At the DFT (PBE) level, TaNiAl2 (space group I4/mmm) (remark: without LO-TO splitting) shows a top optical phonon of 308 cm⁻¹.

At the DFT (PBE) level, a sheet of GeBiSbTe4 (-2% biaxial strain in its plane) (remark: without LO-TO splitting) shows a top optical phonon of 187 cm⁻¹.

According to r2SCAN+rVV10, In<sub>3</sub>GaSe<sub>3</sub>S (space group P3m1) (under an applied pressure of 2 GPa) has a computed smallest direct gap of 0.966 eV.

According to DFT (LDA), α-GeS (remark: doubtful: it includes the strain energy of another functional's geometry) has an energy relative to the rocksalt structure of 6.88 meV/atom.

According to r2SCAN+rVV10, Nb<sub>2</sub>WMoS<sub>8</sub> (space group P-6m2) (+1% axial strain in the [11-20] direction) (remark: doubtful) has a density of states within about 0.4 eV of the Fermi level of 0.346 states/eV per atom.

According to PET-MAD-S 1.6 (machine-learned potential), InGaAl4N6 (space group Cm) (-2% biaxial strain in the (010) plane) has a volume of 11.1 Å³ per atom.

At the r2SCAN+SOC level, SnWO5 (space group Pmc21) (-1% uniaxial strain along [001]) (remark: doubtful) shows a hole mass (harmonic mean over directions) of 4.537 m_e.

At the DFT (PBE) level, a sheet of MoReS4 (+1.6% biaxial strain in its plane) shows a density of states within about 0.2 eV of the Fermi level of 0.588 states/eV per atom, an energy relative to the unstrained cell of 3.565 meV/atom and a mean in-plane stress, positive in tension of 1.069 N/m.

At the r2SCAN+rVV10 level, BaCaZr<sub>2</sub>O<sub>6</sub> (space group Cmmm) shows a mean electron mass of 0.53 electron masses.

At the DFT (r2SCAN) level, Pb<sub>2</sub>ZrTiO<sub>6</sub> (space group R3m) shows a lattice constant a of 5.735 Å, a lattice constant c of 14.25 Å, a density of 7.974 g/cm³, a mean distance to the nearest neighbour of 2.053 Å, a shortest distance from Ti to its first shell of neighbours of 1.889 Å and a longest distance from Ti to its first shell of neighbours of 2.086 Å.

At the HSE03 level, a two-dimensional (2D) nanosheet of PbSb<sub>2</sub>Te<sub>4</sub> shows a computed band gap of 1.03 eV.

At the SevenNet-0 (machine-learned potential) level, WGeSi (space group Cm) shows an energy of formation of -0.21 eV per atom.

At the DFT (r2SCAN) level, HfTiV<sub>2</sub>O<sub>8</sub> (space group Pm) shows a net moment of 0.17 μB per atom.

According to DFT (PBE), NbWO<sub>4</sub> (space group Cmmm) (remark: doubtful: it includes the strain energy of another functional's geometry) has an energy of formation of -2.19 eV per atom.

According to MACE-MPA-0+D3(BJ) (machine-learned potential), B2NAs (space group P-4m2) (+1% biaxial strain in the (110) plane, other dimensions held) (remark: doubtful: it relaxed to a cell whose proportions differ from the given one's by over 8%; without LO-TO splitting) has a top optical phonon of 773 cm⁻¹.

At the PET-OMat-S+D3(BJ) (machine-learned potential) level, In<sub>4</sub>P<sub>3</sub>As (space group Amm2) (shear strain of +3% between the [100] and [001] directions) shows an energy relative to the unstrained cell of 3.022 meV/atom and a shear stress of 1.210 GPa.

At the DFT (r2SCAN) level, LaPt<sub>5</sub> (space group P6/mmm) (-0.8% axial strain in the [1-100] direction) (remark: doubtful) shows a density of states within about 0.2 eV of the Fermi level of 0.686 states/eV per atom.

At the DFT (PBE) level, Ge<sub>5</sub>Sn (space group P-62m) shows a lowest optical phonon at the zone centre (negative if imaginary) of 46.11 cm⁻¹.

According to DFT (PBEsol), Zn<sub>2</sub>InAl<sub>3</sub>O<sub>8</sub> (space group Cm) has an energy of formation of -2.21 eV per atom.

According to MACE-MPA-0 (machine-learned potential), cassiterite (SnO<sub>2</sub>) (+1.5% axial strain in the [001] direction) has an energy relative to the unstrained cell of 2.221 meV/atom and a uniaxial stress, positive in tension of 3.777 GPa.

According to PET-MAD-S 1.6 (machine-learned potential), WMoTe<sub>4</sub> (space group Cm) (remark: doubtful: it includes the strain energy of another functional's geometry) has an energy of formation of -0.19 eV per atom.

According to DFT (r2SCAN), Hf<sub>3</sub>Nb<sub>2</sub>N<sub>5</sub> (space group R-3m) (+0.5% axial strain in the [1-100] direction) has a density of states within about 0.2 eV of the Fermi level of 0.338 states/eV per atom, an energy relative to the unstrained cell of 0.322 meV/atom and a uniaxial stress, positive in tension of 1.819 GPa.

According to PET-OMAD-S (machine-learned potential), HfSi<sub>7</sub>C<sub>8</sub> (space group Pm) (remark: without LO-TO splitting) has a top optical phonon of 885 cm⁻¹.

At the DFT (PBEsol) level, Pb<sub>3</sub>Zr<sub>2</sub>SnO<sub>9</sub> (space group P4/mmm) (under an applied pressure of 3 GPa) shows a volume of 13.8 Å³ per atom.